DFT results

Calculations on Pt2AuGa4 (C2/m, #12) with r2SCAN meta-GGA yield a spectral position of the reflectivity minimum of 440 nm and a R_min at the reflectivity dip of 46 %.

With r2SCAN meta-GGA, we obtain for LaNiRhSnAs (P4/nmm) a single-crystal elastic constant C11 of 142 GPa, a single-crystal elastic constant C12 of 110 GPa, a single-crystal elastic constant C13 of 89.9 GPa, a single-crystal elastic constant C33 of 169 GPa, a single-crystal elastic constant C44 of 56.2 GPa and a single-crystal elastic constant C66 of 55.8 GPa.

Calculations on YFeAl (Amm2, #38) with r2SCAN meta-GGA yield a magnetic moment of 0.23 Bohr magnetons per atom. Experimentally, YFeAl (MgZn2 type, P63/mmc) has a saturation moment per atom of 0.033 μB.

Calculations on double perovskite NaLa2TaO6 with r2SCAN meta-GGA yield a single-crystal elastic constant C46 of -0.9 GPa.

With r2SCAN meta-GGA, we obtain for FeNi2GaN (P4/mmm, #123) a magnetic moment of 0.44 Bohr magnetons per atom.

With r2SCAN+U, we obtain for CaMnTi8(PO4)12 (R-3, #148) a shear modulus μ of 54.6 GPa, a Young's modulus E of 136 GPa, a Poisson's ratio of 0.24, a volumetric mass density of 2.99 g cm⁻³, a bulk modulus under hydrostatic loading of 87.7 GPa and an elastic anisotropy index Aᵁ of 0.51.

With r2SCAN shifted to the HSE06 gap, we obtain for Th2O(PO4)2 (dithorium oxide phosphate) (Cmce, #64) a threshold energy for direct absorption of 1 per micrometer of 7.25 eV, a calculated absorption onset energy minus bandgap of 0.30 eV, a threshold energy for direct absorption of 10 per micrometer of 7.46 eV, an optical absorption coefficient for vertical transitions at a wavelength of 589 nm of 0.00 per μm and a theoretical maximum power conversion efficiency of a 0.5 μm thick solar cell from direct absorption of 0.0 %.

Calculations on Fe10O11F9 (Pm, #6) with r2SCAN+U shifted to the HSE06 gap yield a calculated absorption onset energy minus bandgap of 0.13 eV, a threshold energy for direct absorption of 10 per micrometer of 2.05 eV, an optical absorption coefficient for vertical transitions at a wavelength of 589 nm of 25 per μm and a theoretical maximum power conversion efficiency of a 0.5 μm thick solar cell from direct absorption of 20.5 %.